Computed values

At the r²SCAN level, the (211) surface of Zn2GeSiAs4 in I-4 shows a surface energy σ of 0.81 J/m².
At the LDA level, the (001) facet of orthorhombic Ru2Si in Pnma, orthorhombic shows a surface energy σ of 2.82 J/m².
At the r²SCAN level, the (010) facet of orthorhombic TiHf2N in Cmmm, orthorhombic shows a surface energy σ of 2.38 J/m².
At the r²SCAN level, the (11-22) facet of trigonal Sn2Ba in P-3m1, trigonal shows a surface energy σ of 0.51 J/m².